Calculations on Ti5B2P (No. 140) with DFT (r2SCAN) yield an unscreened plasma frequency of 1.79 eV, a Fermi-surface rms average of v_F of 1.60 ×10⁵ m/s, a λ × ρ_0 of 26.7 ×10⁻¹⁶ Ω m², a minimum plasma energy ħω_p of 1.50 eV, a maximum Drude plasma frequency of 1.91 eV and an electrical resistivity times electron mean free path (ρ·λ) for transport along the best axis of 24.6 ×10⁻¹⁶ Ω m².
With DFT (r2SCAN), we obtain for AuRhLa3 (No. 63) an unscreened plasma frequency of 2.73 eV, a Fermi-surface rms average of v_F of 3.14 ×10⁵ m/s, a λ × ρ_0 of 22.2 ×10⁻¹⁶ Ω m², a minimum plasma energy ħω_p of 2.57 eV, a maximum Drude plasma frequency of 2.93 eV and an electrical resistivity times electron mean free path (ρ·λ) for transport along the best axis of 20.0 ×10⁻¹⁶ Ω m².